Calculated properties

formula & case & functional & remark & log10 of the uptake rate on H-terminated SiGe over that on HfO2 (150 °C) & log10 of the uptake rate on H-terminated SiGe over that on HfO2 (250 °C) & log10 of the uptake rate on H-terminated SiGe over that on HfO2 (350 °C) \\
\hline
Si0.5Ge0.5(100)-(2×1), with one H on each dimer atom versus amorphous HfO2 with 6.7 OH per nm² & initial uptake of tetrakis(dimethylamido)hafnium with no inhibitor, precursor at 10 Pa & transition-state theory on HSE06-D3(BJ)//r²SCAN+rVV10 (no better than guessing on published processes) & r2SCAN+rVV10 missed its lab check on sticking probabilities; first steps on ideal surfaces, not a film's selectivity; one patch of a glass that a learned potential made; this approach missed its lab check on selectivity; uptake on H-terminated SiGe may be too low & -1.6 & -2.5 & -3.1 \\